InTaF6 (space group R-3m) was studied in SevenNet-l3i5 (machine-learned potential), where its E$_f$ equals -3.0 eV/atom.
Within r2SCAN meta-GGA, Ag2 Hg1 Se2 Si1 Te2 (space group Pc, no. 7) is found to have an E$_f$ of -0.2 eV/atom.
Within r2SCAN meta-GGA, ordered Zr$_{0.5}$Ti$_{0.5}$N (space group Pmmn, no. 59) is found to have an E$_f$ of -1.9 eV/atom.
Cu3 Ni2 Sr1 (space group P6/mmm, no. 191) was studied in LAK, where its E$_f$ equals 0.0 eV/atom.
Within HSE06 hybrid DFT, Nb1 Ru4 Ti2 W1 (space group P4/mmm, no. 123) is found to have an E$_f$ of -0.5 eV/atom.
Within AM05, Ta2GeSi3 (space group P4/nmm) (remark: doubtful: it includes the strain energy of another functional's geometry) is found to have an E$_f$ of -0.5 eV/atom.
Au1 Ti1 Zn2 (space group P4/mmm, no. 123) was studied in DFT-LDA, where its E$_f$ equals -0.3 eV/atom.
Ir1 Ru1 W2 (space group I4/mmm, no. 139) was studied in MS-B86bl, where its E$_f$ equals -0.2 eV/atom.
Within r2SCAN+rVV10, Cs2 Mg1 Pb1 Se4 (space group I$\bar{4}$2m, no. 121) is found to have an E$_f$ of -1.1 eV/atom.
Within DFT (PBEsol), strontium disulfide (SrS$_2$) (space group I4/mcm, no. 140) is found to have an E$_f$ of -1.5 eV/atom.
Cl4 K2 Te1 (space group I4/mmm, no. 139) was studied in WC, where its E$_f$ equals -1.4 eV/atom.
Within DFT-LDA, As2 O5 Si1 (space group Cmc2$_1$, no. 36) (remark: doubtful: it includes the strain energy of another functional's geometry) is found to have an E$_f$ of -2.0 eV/atom.
Ni1 Ru1 Ta1 Zn1 (space group Pmmm, no. 47) was studied in BEEF-vdW, where its E$_f$ equals -0.2 eV/atom.
F3 S1 Sc3 Se2 (space group R32, no. 155) was studied in DFT (PBEsol), where its E$_f$ equals -2.6 eV/atom.
β-BaHfP$_2$O$_8$ was studied in HSE06 hybrid DFT, where its E$_f$ equals -3.0 eV/atom.
Ge2 Mg1 Y1 Zn1 (space group P3m1, no. 156) was studied in r2SCAN meta-GGA, where its E$_f$ equals -0.5 eV/atom.
Within HSE06 hybrid DFT, C2 Ga2 Nb1 Zr3 (space group P3m1, no. 156) (remark: doubtful: it includes the strain energy of another functional's geometry) is found to have an E$_f$ of -0.8 eV/atom.
Within DFT (PBEsol), Ag1 Cu1 Hg1 Se1 Si1 Te3 (space group P1, no. 1) is found to have an E$_f$ of -0.1 eV/atom.
Ca4 N2 Se1 (space group Cmcm, no. 63) was studied in PET-OMat-S (machine-learned potential), where its E$_f$ equals -1.2 eV/atom.
Ca2 La1 Sc1 (space group P4mm, no. 99) was studied in HSE06 hybrid DFT, where its E$_f$ equals 0.1 eV/atom.
Within r2SCAN meta-GGA, Ca1 Si1 Zn1 (space group P6$_3$/mmc, no. 194) is found to have an E$_f$ of -0.5 eV/atom.
K2Li2PbO4 (space group C2/m) was studied in rSCAN (remark: doubtful: it includes the strain energy of another functional's geometry), where its E$_f$ equals -1.7 eV/atom.
Within r2SCAN-L, Se2 Sn1 Sr1 (space group Cm, no. 8) is found to have an E$_f$ of -1.4 eV/atom.
Within PET-OMat-S (machine-learned potential), Li1 Na1 Rb2 Te2 (space group P$\bar{4}$m2, no. 115) is found to have an E$_f$ of -1.0 eV/atom.